DFT results

amorphous Al2O3 surface at a coverage of 7.2 F atoms per nm², S atom (bonded to 2 H, and to Al of the surface; donating an H bond to F) of intact adsorbed H2S, coverage = 0.90/nm2 by r²SCAN+rVV10 (remark: one small patch, and a learned potential made the glass; the surface is metastable, as it has a lower form; a bond of the surface opens) -> shortest bond length S-H 1.34 Å, longest bond length S-H 1.36 Å, bond length S-Al (to the surface) 2.49 Å, hydrogen-bond length from H to its acceptor (donated to F) 2.05 Å, height above the adsorbate-free surface's top heavy atom 0.6 Å